Computed values

Calculations on a free-standing (001) film of 6 cation layers cut from polar orthorhombic (Pca21) HfO2 (polar axis c, 1×2 cell, with 2 × (OH⁻ added on the positive face and H⁺ added on the negative face), doped with 1 Nb for Hf and 1 N for O per 52 Å² cell, dopants in the outermost cation layer at the polarization's negative face) with PBEsol on r²SCAN+rVV10 geometries (remark: the same calculation in r2SCAN+rVV10 missed its lab check) yield a segregation energy from the film center, negative if favorable of -1.235 eV per Nb.